crystal & functional & remark & common logarithm of an upper bound on the second-order rate coefficient in cm³ molecule⁻¹ s⁻¹ at 100 °C in the infinite-pressure limit & common logarithm of an upper bound on the second-order rate coefficient in cm³ molecule⁻¹ s⁻¹ at 200 °C in the infinite-pressure limit & common logarithm of an upper bound on the second-order rate coefficient in cm³ molecule⁻¹ s⁻¹ at 300 °C in the infinite-pressure limit & common logarithm of an upper bound on the second-order rate coefficient in cm³ molecule⁻¹ s⁻¹ at 400 °C in the infinite-pressure limit \\
\hline
gas-phase reaction WH$_{3}$(O)F + H$_{2}$ → WH$_{4}$(O) + HF & collision-limit rate theory on ωB97M-V//ωB97X-D3(BJ) & this method missed its lab check on rates; no saddle was found, and the real rate may be far lower & -33.9 & -28.4 & -24.8 & -22.2 \\